* Nb4MoMn (space group P4/mmm): r²SCAN mean Bader basin volume (Nb) 16.2 Å³, mean Bader basin volume (Mo) 18.0 Å³, mean Bader basin volume (Mn) 15.2 Å³
* Cs2Pt(CN)4Br2 (space group C2/c): r²SCAN mean Bader basin volume (Cs) 40.0 Å³, mean Bader basin volume (Pt) 14.9 Å³, mean Bader basin volume (C) 11.0 Å³, mean Bader basin volume (N) 23.8 Å³, mean Bader basin volume (Br) 38.9 Å³